tetragonal Mo$_5$Rh$_2$Ta [No. 115] by MACE-MPA-0 (machine-learned potential) => bulk modulus K 264 GPa
cubic AuCuTiZn [No. 216] by PET-OMat-S (machine-learned potential) => bulk modulus K 129 GPa
monoclinic ordered In$_{0.5}$Al$_{0.25}$Ga$_{0.25}$Te$_{0.75}$Se$_{0.25}$ [No. 8] by DFT-PBEsol => bulk modulus K 24 GPa
trigonal OS$_2$Sr$_3$ [No. 164] by SevenNet-l3i5 (machine-learned potential) => bulk modulus K 55 GPa
trigonal AsBaBeH [No. 156] by DFT-PBEsol => bulk modulus K 59 GPa
rhombohedral ordered Mg$_{0.5}$Zn$_{0.5}$Se [No. 160] by GAM => bulk modulus K 44 GPa
cubic CaCu$_4$Y [No. 216] by DFT-HSE06 => bulk modulus K 67 GPa
trigonal HfSe$_6$TiZr [No. 156] by rVV10 => bulk modulus K 36 GPa
monoclinic Hf$_3$N$_4$ (hafnium(IV) nitride) [No. 12] by DFT-PBEsol => bulk modulus K 214 GPa; vs experiment: Hf3N4 (phase not stated): bulk modulus 227 GPa
tetragonal F$_2$NiO$_2$Sr$_2$ [No. 139] by MACE-MPA-0 (machine-learned potential) => bulk modulus K 69 GPa
tetragonal CuGa$_2$LaMg [No. 119] by DFT-PBEsol => bulk modulus K 74 GPa
orthorhombic ZnGa$_2$O$_4$ (zinc gallate) [No. 74] by DFT-PBEsol => bulk modulus K 195 GPa; vs experiment: ZnGa2O4 (spinel, Fd-3m): bulk modulus 233 GPa